Within RPBE, diffusion of the Ni vacancy along the coincidence interface of Si-terminated NiSi2(111) with N-terminated TiN(111) (matched at 7:12 surface cells, rotated by 10.9°, TiN strained by -2.8% and -2.8%) (remark: the same calculation in r2SCAN missed its lab check; an idealized interface) is found to have a segregation energy from the same defect in bulk NiSi2 (negative if bound) of -1.47 eV.